Relaxed structures from a DFT study of interstitial Co in MgZn3Se4 (P-43m)

They can include metastable forms and reference structures, such as a clean host or a free molecule. Learned potentials proposed many of the starting structures, and made any amorphous part.

A periodic cell (CoMg12Se48Zn36, charge +2, atomic moments summing to 2.7 μB), relaxed in r2SCAN:
97
Lattice="5.7376 11.4751 5.7376 5.7376 5.7376 -11.4751 -5.7376 11.4751 -5.7376" pbc="T T T"
Zn 2.875 17.214 -14.188
Se 1.455 15.719 -12.924
Se 4.25 24.413 -12.92
Mg 5.737 17.206 -11.453
Mg 5.734 22.934 -11.47
Zn 2.883 14.353 -11.446
Mg 0.001 17.198 -11.45
Zn 2.877 20.077 -11.437
Se 4.27 10.009 -10.034
Se 1.485 12.912 -10.008
Se -1.481 15.723 -9.988
Se 4.271 15.74 -9.992
Se 1.467 18.672 -10
Se 7.197 18.692 -10.011
Se 4.264 21.486 -9.999
Se 7.195 24.405 -9.992
Zn 0.119 14.425 -8.693
Zn 2.907 11.477 -8.589
Zn 8.586 11.488 -8.611
Zn 5.741 14.34 -8.598
Zn 2.873 17.213 -8.607
Zn 8.566 17.224 -8.605
Zn 0.017 20.08 -8.601
Zn 5.727 20.078 -8.609
Zn 2.859 22.955 -8.617
Zn 5.717 25.814 -8.611
Zn 5.637 8.699 -8.514
Se 4.274 7.176 -7.202
Se 1.506 9.98 -7.229
Se 7.228 9.987 -7.212
Se -1.48 12.916 -7.167
Se 4.287 12.941 -7.198
Se 1.485 15.742 -7.179
Se 7.197 15.747 -7.207
Se 4.267 18.679 -7.209
Se 1.471 21.487 -7.212
Se 7.202 21.485 -7.215
Se 4.268 24.417 -7.214
Zn 2.87 20.088 -5.771
Zn 8.582 20.086 -5.752
Mg 5.736 22.95 -5.757
Zn 2.908 8.617 -5.731
Co -2.863 11.478 -5.734
Mg 0.154 11.467 -5.732
Mg 5.752 11.463 -5.738
Zn 2.911 14.345 -5.721
Zn 8.568 14.35 -5.734
Zn -2.855 14.504 -5.733
Mg 0.017 17.234 -5.732
Mg 5.734 17.216 -5.742
Mg 11.332 17.219 -5.737
Se 1.49 7.199 -4.293
Se -1.491 10.04 -4.297
Se 4.288 10.003 -4.265
Se -4.24 12.921 -4.297
Se 7.197 12.941 -4.271
Se 9.975 15.73 -4.254
Se 4.28 15.755 -4.262
Se 1.489 18.703 -4.254
Se 7.207 18.684 -4.278
Se 4.285 21.467 -4.287
Se 1.504 12.964 -4.245
Se -1.442 15.771 -4.243
Zn -0.144 19.97 -2.985
Zn 2.871 22.952 -3.012
Zn 2.894 5.762 -2.858
Zn 2.92 11.492 -2.869
Zn 0.025 14.35 -2.858
Zn 5.739 14.341 -2.873
Zn 2.865 17.191 -2.865
Zn 8.577 17.213 -2.868
Zn 5.752 20.071 -2.884
Zn 0.154 8.496 -2.746
Se 1.459 4.292 -1.488
Se -1.479 7.222 -1.482
Se 4.279 7.215 -1.461
Se 1.494 10.038 -1.462
Se 4.281 12.955 -1.46
Se 1.472 15.746 -1.462
Se 7.203 15.745 -1.468
Se 4.288 18.666 -1.486
Se -1.447 12.963 -1.446
Se 1.497 21.523 -1.434
Mg 0.001 5.759 -0.005
Zn 2.873 8.603 -0.003
Mg 5.743 11.475 -0.013
Zn 2.865 14.336 -0.003
Zn 8.61 14.344 -0.031
Mg 5.734 17.195 0.002
Zn 2.872 19.94 -0.004
Se 1.468 7.214 1.463
Se 4.252 10.037 1.464
Se 7.198 12.966 1.452
Se 4.266 15.74 1.465
Zn 5.726 14.35 2.859
Zn 2.872 17.189 2.863
Se 4.243 12.967 4.243

A periodic cell (CoMg6Se24Zn18, charge +1, atomic moments summing to 1.9 μB), relaxed in r2SCAN:
49
Lattice="-5.7376 -5.7376 5.7376 -5.7376 5.7376 5.7376 -5.7376 0 -11.4751" pbc="T T T"
Se -7.255 1.424 -7.204
Zn -8.668 -2.914 -5.771
Mg -5.775 -0.045 -5.757
Zn -8.66 2.825 -5.754
Se -10.05 -4.3 -4.279
Se -7.26 -1.512 -4.302
Se -10.043 1.433 -4.268
Se -4.289 1.411 -4.293
Zn -11.614 -2.973 -2.954
Zn -8.658 -0.063 -2.92
Zn -2.883 -0.045 -2.886
Zn -11.522 2.834 -2.889
Zn -5.847 -2.862 -2.847
Se -7.243 -4.33 -1.495
Se -10.082 -1.539 -1.474
Se -4.277 -1.535 -1.516
Se -12.999 1.445 -1.498
Se -7.149 1.476 -1.519
Se -10.047 4.218 -1.478
Co -8.584 0.121 -0.221
Zn -8.641 -2.96 -0.037
Mg -11.583 -0.033 -0.021
Mg -5.665 -0.049 -0.017
Zn -8.631 2.885 0.002
Se -7.257 -1.483 1.417
Se -13.005 -1.507 1.457
Se -10.046 1.419 1.461
Se -4.267 1.445 1.455
Se -7.222 4.232 1.46
Zn -11.392 -2.795 2.739
Zn -2.891 -0.044 2.845
Zn -5.739 2.836 2.846
Zn -5.708 -2.946 2.871
Zn -14.409 -0.049 2.858
Zn -8.611 -0.026 2.91
Se -7.238 -4.288 4.233
Se -4.307 -1.491 4.241
Se -7.206 1.445 4.249
Se -10.024 -1.488 4.261
Se -4.3 4.235 4.258
Zn -8.623 -2.901 5.715
Mg -11.505 -0.033 5.729
Mg -5.761 -0.032 5.727
Zn -8.603 2.836 5.715
Mg -5.773 5.71 5.709
Se -7.252 -1.485 7.183
Se -10.022 1.44 7.166
Se -7.23 4.243 7.183
Zn -8.655 -0.041 8.597

A periodic cell (CoMg12Se48Zn36, atomic moments summing to 1.1 μB), relaxed in r2SCAN with forces of up to 0.14 eV/Å left:
97
Lattice="5.7376 11.4751 5.7376 5.7376 5.7376 -11.4751 -5.7376 11.4751 -5.7376" pbc="T T T"
Se 1.457 15.74 -12.964
Se 4.261 24.42 -12.947
Zn 2.862 14.3 -11.561
Mg 5.737 5.744 -11.471
Mg 5.741 11.486 -11.465
Mg 0.029 17.201 -11.451
Zn 2.874 20.091 -11.476
Se 4.328 15.696 -10.189
Se 4.272 9.988 -10.018
Se 1.474 12.952 -10.006
Se 7.201 12.955 -9.99
Se -1.481 15.738 -10.018
Se 1.48 18.701 -9.992
Se 7.222 18.705 -9.987
Se 4.275 21.5 -10.018
Zn 2.877 5.751 -8.604
Zn 5.733 8.597 -8.602
Zn 2.843 11.418 -8.635
Zn 8.591 11.473 -8.604
Zn -0.074 14.3 -8.613
Zn 5.756 14.384 -8.59
Zn 2.923 17.363 -8.553
Zn 5.768 20.142 -8.607
Zn 2.867 22.949 -8.614
Zn 5.727 25.817 -8.616
Co 3.316 15.046 -8.205
Se 4.288 7.196 -7.19
Se 1.462 9.988 -7.204
Se 7.202 10.002 -7.205
Se -1.506 12.912 -7.189
Se 4.248 12.874 -7.215
Se 1.325 15.683 -7.153
Se 7.237 15.76 -7.198
Se 4.313 18.804 -7.161
Se 1.458 21.499 -7.208
Se 7.236 21.511 -7.206
Se 4.27 24.412 -7.21
Mg 5.719 17.21 -5.763
Mg 0.009 5.74 -5.744
Zn -2.875 8.616 -5.743
Zn 2.879 8.598 -5.742
Mg 0.013 11.483 -5.736
Mg 5.765 11.472 -5.714
Zn -2.879 14.353 -5.743
Zn 2.902 14.375 -5.714
Zn 8.621 14.357 -5.734
Mg -0.014 17.257 -5.691
Zn 2.865 20.146 -5.71
Zn 8.601 20.07 -5.746
Mg 5.738 22.948 -5.74
Se 1.476 7.208 -4.273
Se -1.467 10.013 -4.278
Se 4.274 10.005 -4.273
Se -4.266 12.949 -4.268
Se 1.483 12.954 -4.275
Se 7.213 12.962 -4.268
Se -1.482 15.753 -4.269
Se 10.009 15.755 -4.263
Se 1.488 18.703 -4.262
Se 7.199 18.678 -4.275
Se 4.287 15.758 -4.241
Se 4.275 21.508 -4.241
Zn 2.863 5.73 -2.873
Zn 0.002 8.61 -2.884
Zn 5.729 8.608 -2.861
Zn -2.868 11.469 -2.875
Zn 2.87 11.479 -2.888
Zn -0.006 14.345 -2.887
Zn 5.747 14.348 -2.853
Zn 2.866 17.214 -2.859
Zn -0.012 20.082 -2.872
Zn 5.729 20.069 -2.866
Zn 2.843 22.944 -2.857
Se 1.46 4.276 -1.471
Se -1.45 7.173 -1.514
Se 4.262 7.203 -1.468
Se 1.476 10.013 -1.487
Se -1.47 12.949 -1.474
Se 4.267 12.943 -1.477
Se 1.459 15.743 -1.477
Se 7.22 15.751 -1.469
Se 4.263 18.682 -1.461
Se 1.448 21.477 -1.468
Zn 2.854 8.609 -0.004
Mg 0.062 11.533 -0.028
Mg 5.732 11.487 -0.001
Zn 2.868 14.347 -0.017
Zn 8.603 14.337 -0.011
Mg 0.004 17.225 -0.012
Se 4.276 15.737 1.443
Se 4.27 10.005 1.456
Se 7.204 12.946 1.467
Se 1.469 18.686 1.462
Zn 2.884 17.206 2.834
Zn 2.889 11.473 2.863
Zn 5.736 14.35 2.86
Se 4.279 12.947 4.264

A periodic cell (CoMg6Se24Zn18, atomic moments summing to 1.1 μB), relaxed in r2SCAN:
49
Lattice="-5.7376 -5.7376 5.7376 -5.7376 5.7376 5.7376 -5.7376 0 -11.4751" pbc="T T T"
Se -7.242 1.464 -7.195
Zn -8.639 -2.827 -5.85
Mg -11.445 -5.721 -5.716
Mg -5.745 -0.012 -5.731
Zn -8.623 2.899 -5.739
Se -10 -4.17 -4.265
Se -7.311 -1.442 -4.293
Se -10.065 1.53 -4.299
Zn -11.593 -2.858 -2.888
Zn -14.345 0.037 -2.851
Zn -2.876 -0.01 -2.869
Zn -8.664 0.089 -2.914
Zn -11.494 2.923 -2.87
Zn -5.771 2.871 -2.896
Co -8.218 -3.057 -2.579
Se -10.046 -1.454 -1.557
Se -4.298 -1.479 -1.505
Se -12.923 1.486 -1.469
Se -7.223 1.47 -1.491
Se -10.001 4.306 -1.487
Zn -8.624 -2.961 -0.049
Mg -11.47 -0.007 0.012
Mg -5.763 -0.019 -0.025
Zn -8.607 2.884 -0.034
Se -7.262 -1.481 1.416
Se -9.984 1.468 1.439
Se -4.296 1.478 1.439
Se -10.03 -4.279 1.476
Se -12.972 -1.44 1.471
Se -1.486 -1.425 1.463
Se -7.217 4.227 1.502
Zn -5.796 -2.849 2.822
Zn -8.604 -0.004 2.849
Zn -2.908 0.024 2.849
Zn -14.282 0.094 2.924
Zn -11.486 2.76 2.877
Zn -5.747 2.846 2.89
Se -9.983 -1.513 4.228
Se -4.329 -1.44 4.215
Se -7.188 -4.285 4.257
Se -7.225 1.462 4.273
Se -12.757 1.266 4.498
Zn -8.604 -2.898 5.701
Mg -5.759 0.001 5.743
Zn -8.608 2.91 5.705
Mg -11.291 -0.17 5.906
Se -7.269 -1.45 7.186
Se -9.972 1.52 7.23
Se -10.01 -1.449 9.997

A periodic cell (CoMg12Se48Zn36, charge +2, atomic moments summing to 2.7 μB), relaxed in r2SCAN:
97
Lattice="5.7376 11.4751 5.7376 5.7376 5.7376 -11.4751 -5.7376 11.4751 -5.7376" pbc="T T T"
Se 1.444 15.767 -12.98
Se 4.247 18.678 -12.942
Zn 2.869 14.35 -11.659
Mg -0.01 17.218 -11.487
Zn 2.881 20.107 -11.48
Se 4.297 9.967 -10.031
Se 1.48 12.953 -9.99
Se 4.268 15.741 -9.993
Se -1.501 15.763 -10.033
Se 1.438 18.72 -10.031
Se 7.208 18.682 -9.994
Se 4.273 21.486 -10.008
Zn 5.744 8.569 -8.595
Zn 2.879 11.282 -8.601
Zn -0.191 14.348 -8.593
Zn 5.936 14.342 -8.6
Co 2.87 14.354 -8.611
Zn 2.87 17.414 -8.605
Zn 5.756 20.109 -8.615
Zn 2.867 22.943 -8.615
Zn 5.727 25.799 -8.629
Se 4.258 7.197 -7.211
Se 1.443 9.972 -7.181
Se 7.208 10.004 -7.225
Se -1.507 12.919 -7.178
Se 4.258 12.957 -7.213
Se 1.483 15.737 -7.208
Se 7.251 15.766 -7.18
Se 4.296 18.723 -7.176
Se 1.468 21.491 -7.207
Se 7.226 21.489 -7.207
Se 4.259 24.426 -7.212
Zn 8.599 20.052 -5.754
Mg 5.681 22.9 -5.798
Zn 2.871 8.576 -5.727
Mg 5.794 11.42 -5.686
Mg -0.014 11.461 -5.729
Zn 8.637 14.324 -5.719
Zn -2.904 14.353 -5.727
Mg 5.749 17.216 -5.729
Mg -0.057 17.271 -5.683
Zn 2.852 20.114 -5.722
Zn 2.862 14.342 -5.534
Se 1.46 7.2 -4.273
Se -1.477 9.994 -4.275
Se 4.248 10.01 -4.272
Se -4.275 12.936 -4.274
Se 7.204 12.95 -4.267
Se -1.469 15.726 -4.272
Se 10.011 15.741 -4.269
Se 1.483 18.68 -4.271
Se 7.206 18.682 -4.266
Se 4.271 21.489 -4.253
Se 1.435 12.915 -4.228
Se 4.295 15.764 -4.231
Zn 2.842 5.743 -2.868
Zn 0.003 8.608 -2.895
Zn 5.726 8.642 -2.856
Zn -2.86 11.479 -2.903
Zn -2.838 17.205 -2.854
Zn 8.602 17.198 -2.88
Zn -0.003 20.075 -2.874
Zn 5.718 20.054 -2.869
Zn 2.836 22.941 -2.877
Zn 2.877 11.463 -2.84
Zn 5.748 14.328 -2.835
Zn -0.018 14.355 -2.839
Zn 2.854 17.213 -2.842
Se 1.465 4.261 -1.482
Se -1.448 7.18 -1.499
Se 4.269 7.205 -1.492
Se 1.466 9.984 -1.468
Se 4.267 12.936 -1.463
Se 1.463 15.737 -1.464
Se 7.204 15.745 -1.471
Se -1.46 18.677 -1.468
Se 4.261 18.673 -1.464
Se 1.462 21.468 -1.479
Mg 0.06 11.534 -0.057
Mg 0.01 5.722 -0.014
Zn 2.893 8.611 -0.009
Mg 5.735 11.473 0.002
Zn 2.867 14.338 -0.008
Zn 8.575 14.332 -0.013
Mg 0.003 17.211 -0.001
Mg 5.729 17.202 -0.001
Zn 2.857 20.074 -0.012
Mg 0.001 22.937 -0.01
Se 1.503 7.176 1.443
Se 4.274 9.999 1.463
Se 7.199 12.94 1.463
Se 4.263 15.729 1.459
Se 1.466 18.679 1.46
Zn 2.865 17.203 2.829
Zn 2.903 11.486 2.854
Zn 5.732 14.336 2.855
Se 4.278 12.941 4.264

A periodic cell (CoMg12Se48Zn36, charge +2, atomic moments summing to 2.7 μB), relaxed in r2SCAN:
97
Lattice="5.7376 11.4751 5.7376 5.7376 5.7376 -11.4751 -5.7376 11.4751 -5.7376" pbc="T T T"
Zn 2.884 11.484 -14.309
Zn 0.026 14.341 -14.311
Se 1.487 15.75 -12.947
Se 4.262 18.663 -12.94
Mg 0.011 11.464 -11.47
Zn 2.873 14.337 -11.487
Mg 0.003 17.21 -11.495
Zn 2.861 20.07 -11.478
Mg 5.755 22.942 -11.334
Se 4.269 10.004 -10.022
Se 1.48 12.94 -10.023
Se -1.459 15.742 -10.029
Se 4.28 15.741 -10.025
Se 1.468 18.679 -10.025
Se 7.199 18.67 -10.003
Se 4.26 21.449 -9.989
Zn 0.014 14.348 -8.652
Zn 2.877 17.209 -8.654
Zn 2.884 5.735 -8.618
Zn 0.039 8.593 -8.616
Zn 5.717 8.616 -8.622
Zn 2.872 11.472 -8.627
Zn 8.476 11.48 -8.621
Zn 5.718 14.34 -8.62
Zn 5.756 20.086 -8.582
Zn 2.901 22.952 -8.596
Se 1.499 15.725 -7.251
Se 4.281 7.202 -7.225
Se 1.486 10.003 -7.227
Se 7.199 9.993 -7.208
Se -1.434 12.936 -7.233
Se 4.273 12.939 -7.224
Se 7.234 15.717 -7.234
Se 4.286 18.646 -7.22
Se 1.459 21.483 -7.224
Se 7.218 21.478 -7.203
Se 4.287 24.411 -7.203
Zn -2.98 14.225 -5.891
Mg 0.013 17.216 -5.893
Zn 2.979 20.169 -5.859
Mg 0.039 5.728 -5.752
Zn 2.878 8.597 -5.763
Mg 0.015 11.451 -5.756
Mg 5.73 11.476 -5.755
Zn 2.88 14.338 -5.768
Mg 5.772 17.195 -5.751
Zn -2.846 8.611 -5.726
Zn 8.612 20.071 -5.744
Zn 2.884 25.81 -5.748
Zn 8.536 14.429 -5.634
Se 1.479 7.212 -4.288
Se -1.449 10.003 -4.276
Se 4.273 10.006 -4.293
Se 1.494 12.925 -4.299
Se 7.218 12.915 -4.273
Se -4.244 12.958 -4.261
Se 4.299 15.716 -4.292
Se 10.05 15.74 -4.267
Se -1.421 15.782 -4.254
Se 1.452 18.652 -4.251
Se 7.222 18.666 -4.283
Se 4.271 21.459 -4.263
Zn 2.883 5.744 -2.919
Zn 0.011 8.593 -2.882
Zn 5.738 8.611 -2.908
Zn -2.852 11.449 -2.884
Zn 2.873 11.445 -2.886
Zn 0.009 14.198 -2.881
Zn 5.778 14.348 -2.865
Co 0.018 17.211 -2.879
Zn 3.033 17.208 -2.865
Zn 0.018 20.237 -2.87
Zn 2.875 22.965 -2.896
Se 1.473 4.294 -1.498
Se -1.449 7.212 -1.471
Se 4.257 7.226 -1.511
Se 1.475 10.002 -1.486
Se 4.269 12.95 -1.498
Se 7.234 15.737 -1.483
Se 1.448 15.772 -1.5
Se -1.417 18.648 -1.499
Se 4.303 18.696 -1.456
Se 1.505 21.507 -1.455
Mg 0.013 0.022 -0.001
Mg -0.006 5.73 -0.007
Zn 2.868 8.607 -0.03
Mg 0.014 11.457 -0.016
Mg 5.746 11.491 -0.016
Zn 3.009 14.232 0.131
Se 1.46 7.224 1.441
Se 4.262 10.02 1.439
Se 7.211 12.947 1.455
Se 4.291 15.773 1.477
Se 1.506 18.699 1.493
Zn 2.89 11.481 2.872
Zn 5.748 14.337 2.857
Se 4.284 12.947 4.259

A periodic cell (CoMg6Se24Zn18, charge +1, atomic moments summing to 2 μB), relaxed in r2SCAN:
49
Lattice="-5.7376 -5.7376 5.7376 -5.7376 5.7376 5.7376 -5.7376 0 -11.4751" pbc="T T T"
Zn -8.597 0.021 -8.609
Co -9.939 -4.198 -7.266
Se -7.2 1.487 -7.217
Mg -5.707 0.034 -5.753
Zn -8.586 2.9 -5.745
Zn -8.508 -2.766 -5.645
Se -9.997 -4.28 -4.348
Se -9.999 1.497 -4.29
Se -7.158 -1.406 -4.228
Zn -11.46 -2.883 -2.888
Zn -8.621 0.04 -2.857
Zn -2.848 -0.008 -2.888
Zn -11.46 2.868 -2.868
Se -7.209 -4.265 -1.498
Se -10.013 -1.468 -1.5
Se -4.249 -1.456 -1.465
Se -12.964 1.468 -1.47
Se -7.203 1.495 -1.483
Se -10.005 4.282 -1.489
Zn -8.621 -2.88 -0.038
Mg -11.473 -0.016 -0.003
Mg -5.716 0.039 -0.027
Zn -8.61 2.871 -0.016
Mg -0.088 -0.088 0.085
Se -7.247 -1.414 1.407
Se -10.019 1.481 1.446
Se -7.207 4.27 1.448
Se -9.977 -4.258 1.472
Se -12.927 -1.475 1.462
Se -4.254 1.485 1.471
Zn -5.832 -2.774 2.768
Zn -14.326 -0.019 2.839
Zn -5.74 2.893 2.842
Zn -11.463 -2.871 2.855
Zn -8.634 0.023 2.863
Zn -11.448 2.868 2.879
Se -7.198 1.482 4.246
Se -7.132 -4.277 4.262
Se -9.997 -1.466 4.261
Se -4.263 -1.486 4.257
Zn -8.608 -2.881 5.705
Mg -11.489 -0.008 5.719
Mg -5.723 0.027 5.714
Zn -8.605 2.861 5.717
Se -7.168 -1.498 7.15
Se -10.013 1.466 7.219
Se -7.256 4.218 7.253
Zn -8.529 -0.088 8.522
Se -10.015 -1.401 10.009

A periodic cell (CoMg6Se24Zn18, charge +2, net moment 3 μB), relaxed in HSE06:
49
Lattice="-5.7376 -5.7376 5.7376 -5.7376 5.7376 5.7376 -5.7376 0 -11.4751" pbc="T T T"
Se -7.194 1.426 -7.224
Zn -8.605 -2.737 -5.742
Mg -5.734 0 -5.724
Zn -8.604 2.737 -5.743
Se -10.003 -4.305 -4.299
Se -7.175 -1.465 -4.265
Se -10.013 1.427 -4.26
Zn -11.36 2.973 -2.973
Zn -8.563 -0.007 -2.874
Zn -2.892 -0.005 -2.865
Zn -11.576 -2.773 -2.781
Zn -5.599 2.763 -2.765
Se -7.174 -4.254 -1.459
Se -9.958 -1.5 -1.501
Se -4.282 -1.451 -1.463
Se -7.204 1.481 -1.476
Se -15.734 -1.438 -1.433
Se -12.947 1.433 -1.443
Se -10.009 4.26 -1.434
Zn -8.567 -2.869 0.016
Co -14.342 0.005 -0.006
Mg -11.303 -0.002 -0.007
Mg -5.738 0.009 -0.003
Mg -0.171 -0.003 -0.001
Zn -8.576 2.867 0.018
Se -9.997 -4.27 1.437
Se -12.952 -1.437 1.426
Se -7.193 -1.451 1.458
Se -1.515 -1.501 1.496
Se -9.968 1.485 1.485
Se -4.269 1.48 1.469
Se -7.207 4.303 1.465
Zn -5.873 2.76 2.758
Zn -5.762 -2.867 2.858
Zn -8.581 -0.006 2.861
Zn -2.909 -0.008 2.869
Zn -11.448 2.87 2.872
Zn -14.328 0.005 3.003
Se -7.242 -4.251 4.247
Se -4.3 -1.464 4.26
Se -10.005 -1.433 4.27
Se -7.214 1.467 4.296
Zn -8.634 -2.869 5.714
Mg -11.476 0.003 5.737
Mg -5.741 -0.001 5.722
Zn -8.645 2.868 5.715
Se -7.202 -1.48 7.166
Se -10.035 1.483 7.191
Zn -8.617 0.005 8.465

A periodic cell (CoMg6Se24Zn18, charge +1, net moment 2 μB), relaxed in HSE06 with forces of up to 0.12 eV/Å left:
49
Lattice="-5.7376 -5.7376 5.7376 -5.7376 5.7376 5.7376 -5.7376 0 -11.4751" pbc="T T T"
Se -7.201 -1.461 -9.983
Se -7.213 1.482 -7.183
Zn -8.719 -2.769 -5.844
Mg -5.764 0.019 -5.713
Zn -8.628 2.899 -5.735
Se -9.984 -4.27 -4.264
Se -7.216 -1.504 -4.262
Se -12.952 -1.449 -4.255
Se -10.019 1.484 -4.264
Zn -11.503 -2.874 -2.876
Zn -8.612 0.016 -2.877
Zn -2.856 0.036 -2.871
Zn -11.504 2.849 -2.853
Zn -5.633 -2.77 -2.759
Se -7.208 -4.272 -1.494
Se -9.955 -1.527 -1.527
Se -7.227 1.486 -1.468
Se -4.231 -1.396 -1.396
Se -12.954 1.452 -1.385
Se -10.074 4.232 -1.402
Mg -11.389 -0.101 -0.094
Zn -8.61 -2.88 0.017
Mg -5.769 0.04 0.025
Zn -8.622 2.855 0.03
Se -10.033 -4.259 1.475
Se -12.944 -1.394 1.465
Se -7.233 -1.45 1.462
Co -13.004 1.536 1.528
Se -10.098 1.451 1.469
Se -4.282 1.488 1.471
Se -7.227 4.28 1.464
Zn -5.773 -2.873 2.853
Zn -11.484 -2.842 2.886
Zn -8.644 -0.012 2.886
Zn -2.866 0.035 2.857
Zn -5.761 2.87 2.868
Zn -14.443 -0.101 2.965
Se -4.343 -1.396 4.227
Se -7.2 -4.262 4.294
Se -10.025 -1.466 4.291
Se -7.239 1.476 4.261
Se -4.299 4.267 4.278
Zn -8.611 -2.861 5.75
Mg -11.475 -0.005 5.748
Mg -5.742 5.728 5.742
Mg -5.78 0.04 5.753
Zn -8.598 2.859 5.772
Se -10.018 1.465 7.222
Zn -8.633 -0.013 8.633

A periodic cell (CoMg6Se24Zn18, net moment 1 μB), relaxed in HSE06 with forces of up to 0.14 eV/Å left:
49
Lattice="-5.7376 -5.7376 5.7376 -5.7376 5.7376 5.7376 -5.7376 0 -11.4751" pbc="T T T"
Se -7.229 1.449 -7.181
Zn -8.634 -2.845 -5.88
Mg -5.675 0.009 -5.795
Mg -11.461 -0.016 -5.725
Zn -8.61 2.86 -5.725
Se -10.006 1.462 -4.27
Se -10.14 -4.376 -4.198
Se -7.108 -1.33 -4.219
Co -8.112 -3.349 -3.64
Zn -2.877 -0.016 -2.868
Zn -11.471 2.868 -2.894
Zn -5.737 2.855 -2.864
Zn -11.532 -2.882 -2.845
Zn -8.592 0.045 -2.841
Se -15.726 -1.484 -1.485
Se -10 -1.482 -1.485
Se -4.254 -1.487 -1.45
Se -12.921 1.439 -1.525
Se -9.987 4.223 -1.461
Se -7.221 -4.277 -1.402
Se -7.192 1.485 -1.431
Zn -8.625 -2.852 0.042
Mg -11.473 0.004 -0.016
Mg -5.728 -0.018 -0.013
Zn -8.594 2.862 0.039
Se -4.274 1.456 1.449
Se -10.011 -4.276 1.474
Se -12.918 -1.481 1.455
Se -7.194 -1.462 1.466
Se -9.997 1.438 1.474
Se -7.188 4.268 1.485
Zn -5.754 -2.898 2.847
Zn -2.862 0.003 2.841
Zn -14.328 -0.058 2.876
Zn -8.585 -0.007 2.88
Zn -5.73 2.845 2.87
Zn -11.439 2.851 2.874
Se -4.304 -1.45 4.215
Se -7.206 -4.291 4.265
Se -9.998 -1.476 4.264
Se -7.186 1.449 4.286
Zn -8.605 -2.888 5.726
Mg -11.461 -0.035 5.736
Zn -8.602 2.846 5.742
Mg -5.747 5.684 5.69
Se -7.207 -1.483 7.184
Se -10.02 1.447 7.192
Se -7.21 4.263 7.189
Zn -8.602 -0.014 8.574

A periodic cell (CoMg6Se24Zn18, charge -1), relaxed in HSE06 with forces of up to 0.12 eV/Å left:
49
Lattice="-5.7376 -5.7376 5.7376 -5.7376 5.7376 5.7376 -5.7376 0 -11.4751" pbc="T T T"
Se -7.274 1.508 -7.267
Se -9.935 -1.525 -7.165
Mg -5.774 0.072 -5.82
Zn -8.641 2.92 -5.784
Se -10.145 -4.282 -4.29
Se -7.209 -1.304 -4.296
Se -10.061 1.532 -4.332
Zn -11.55 -2.839 -2.932
Zn -5.788 -2.754 -2.881
Zn -2.882 0.034 -2.91
Zn -8.649 0.085 -2.926
Zn -11.551 2.904 -2.929
Zn -5.753 2.861 -2.896
Se -10.037 -1.437 -1.569
Se -13.011 1.518 -1.559
Se -4.274 -1.436 -1.494
Se -7.243 1.507 -1.477
Se -10.066 4.267 -1.493
Se -7.278 -4.255 -1.344
Mg -11.526 0.03 -0.168
Zn -8.698 -2.759 -0.014
Mg -5.764 0.025 -0.046
Zn -8.682 2.885 -0.017
Zn -13.518 2.057 0.885
Se -10.03 -4.249 1.427
Se -12.887 -1.456 1.414
Se -7.209 -1.446 1.423
Se -1.516 -1.411 1.41
Se -10.02 1.368 1.407
Se -4.294 1.496 1.41
Se -7.247 4.257 1.452
Co -12.159 0.731 2.374
Zn -8.591 -0.003 2.842
Zn -5.761 2.861 2.838
Zn -5.679 -2.752 2.875
Zn -14.449 0.022 2.857
Zn -2.99 -0.029 2.874
Se -7.218 -4.216 4.191
Se -10.037 -1.445 4.24
Se -7.221 1.478 4.258
Mg -5.68 -0.025 5.631
Mg -5.792 -5.706 5.664
Zn -8.609 -2.848 5.697
Mg -11.505 -0.013 5.742
Zn -8.627 2.88 5.716
Se -7.226 -1.407 7.129
Se -10.056 1.494 7.158
Zn -8.637 0.039 8.543
Se -10.044 -1.43 9.952

A periodic cell (CoMg6Se24Zn18, charge +3, net moment 4 μB), relaxed in HSE06:
49
Lattice="-5.7376 -5.7376 5.7376 -5.7376 5.7376 5.7376 -5.7376 0 -11.4751" pbc="T T T"
Se -7.192 1.418 -7.227
Zn -8.606 -2.687 -5.743
Mg -5.732 0.002 -5.719
Zn -8.604 2.698 -5.743
Se -9.963 -4.329 -4.325
Se -7.167 -1.466 -4.262
Se -10.016 1.419 -4.257
Zn -11.327 3.016 -3.015
Zn -8.55 -0.006 -2.878
Zn -2.897 -0.01 -2.861
Zn -11.616 -2.723 -2.733
Zn -5.536 2.701 -2.705
Se -7.168 -4.25 -1.459
Se -9.939 -1.506 -1.508
Se -4.287 -1.449 -1.466
Se -7.208 1.484 -1.476
Se -15.691 -1.407 -1.402
Se -12.983 1.41 -1.417
Se -10.01 4.258 -1.426
Zn -8.553 -2.866 0.022
Co -14.343 0.012 -0.004
Mg -11.271 -0.006 -0.011
Mg -5.739 0.005 -0.003
Mg -0.2 -0.004 0.007
Zn -8.574 2.867 0.022
Se -9.987 -4.271 1.427
Se -12.994 -1.409 1.396
Se -1.532 -1.507 1.501
Se -7.187 -1.45 1.461
Se -9.965 1.486 1.486
Se -4.265 1.482 1.468
Se -7.212 4.315 1.461
Zn -5.94 2.697 2.695
Zn -5.772 -2.87 2.858
Zn -8.576 -0.011 2.856
Zn -2.922 -0.007 2.87
Zn -11.439 2.866 2.873
Zn -14.32 0.006 3.045
Se -7.246 -4.251 4.247
Se -4.308 -1.464 4.255
Se -10.001 -1.423 4.272
Se -7.224 1.467 4.306
Zn -8.637 -2.87 5.71
Mg -11.474 0.006 5.737
Mg -5.741 0.001 5.715
Zn -8.658 2.871 5.708
Se -7.201 -1.479 7.158
Se -10.042 1.489 7.192
Zn -8.623 0.01 8.424
